Within HSE06, Hf5CoPrBa5O18 (R3) (remark: 4f levels left out) is found to have a calculated band-gap energy of 4.59 eV.